Simulation summary

We ran HSE06 on r2SCAN+rVV10 geometries on hexagonal 2H-WSe2 (P63/mmc) with Se sites 2.08% occupied by Cl (6.7×10²⁰ dopants/cm³) (bulk layered structure, periodically repeated neutral impurities, r2SCAN+rVV10 lattice of the pure host, spin-orbit coupling not included) (remark: this method missed its lab check; the sampled k-points may miss some valleys) and found that its optical effective mass of the undoped host with the same number of electrons added in a jellium background is 0.526 m0 and its unscreened Drude plasma energy with the dopants replaced by jellium at the same free-electron density is 1.33 eV.